We ran DFT-r2SCAN on a Zn atom (bonded to 4 O; 3.43 Å from the defect) at interstitial H (charge -1; as H on metal; nearest metals In at 1.8 Å, Ga at 2.7 Å, Zn at 2.8 Å, Ga at 3.1 Å and In at 3.3 Å) in a-InGaZnO₄ at a low density of 4.75 g/cm³ (remark: such values missed their lab check; a learned potential made the glass; usually not the lowest form at this charge) and found that its ⁶⁷Zn NQCC (C_Q) is -9.5 MHz and its EFG tensor asymmetry is 0.46.